With LDA (VWN), we obtain for Mg$_{4}$CuPdGe$_{2}$ (P$\bar{6}$m2) (under uniaxial strain of +2% in the [1$\bar{1}$00] direction) an electronic density of states near the Fermi level (within about 0.2 eV) of 0.358 states/eV per atom.

Calculations on TiMo3 (R-3m) (+3% biaxial strain in the (11-20) plane, other dimensions held) with optB88-vdW yield an electronic density of states near the Fermi level (within about 0.2 eV) of 0.853 states/eV per atom and an average Fermi velocity of 5.125 10⁵ m/s.